Computed values

Crystal & Case & Method & Remark & Result \\
\hline
SiH2OC(CF3)(CHC(CF3)(O)) on Rh(100) & - & optB88-vdW//rev-vdW-DF2 & the same calculation in rev-vdW-DF2 missed its lab check; some starts fell apart, so it may be short-lived & formation energy (against H2O(g), CH4(g), SiH4(g), HF(g) and H2(g)) 5.92 eV \\
near-interface V_C for SiO2 on polar-face 4H-SiC (model 3) & 3.2 Å into the 4H-SiC from interface 2, the C face, (000-1), of 4H-SiC against SiO2, at a site bonded to 4 Si, Fermi level at the VBM of 4H-SiC, against graphite & HISS & one site in one model; a nearby site is lower; a lower state of another sort isn't counted; not checked against measurements & formation energy (charge +1) 3.30 eV \\
adsorbed SiH2CH3 on a CoSi(100) surface terminated by cobalt and silicon and already carrying 2.6 acetylacetonate ligands per square nanometer & 1.56 nm² cell, acac: acetylacetonate & RPBE//rev-vdW-DF2 & the same calculation in rev-vdW-DF2 missed its lab check on clean surfaces & formation energy (against CH4(g), SiH4(g) and H2(g)) 1.14 eV \\
CH3CH adsorbed on Al/Cu-terminated η2-CuAl(001) (axes b < c < a) & - & r²SCAN+rVV10//rev-vdW-DF2 & the same calculation in rev-vdW-DF2 missed its lab check & formation energy (against CH4(g) and H2(g)) 1.69 eV \\